| Crystal | Theory | Remark | Result |
|---|---|---|---|
| surface step Ti(CH$_{3}$)Cl$_{3}$* + AlH$_{3}$* → Ti(CH$_{3}$)Cl$_{2}$* + AlH$_{3}$Cl* on the aluminum-terminated (110) face of Al$_{3}$Ti | harmonic transition-state theory on r2SCAN+rVV10//rev-vdW-DF2 | the same calculation in rev-vdW-DF2 missed its lab check on barriers; may include the slab's own magnetism | log10 of the reverse reaction rate per site in s⁻¹ at unit coverages and 300 °C 6.6 |
| the reaction Al(N(CH3)2)2(EtCp)* → Al(N(CH3)2)2* + (EtCp)* on Al/Ru-terminated RuAl(110) | harmonic transition-state theory on rev-vdW-DF2 | this method missed its lab check on barriers | log10 of the reverse reaction rate per site in s⁻¹ at unit coverages and 300 °C 6.2; log10 γ at 300 °C, γ = reaction probability per gas-surface collision 0.0 |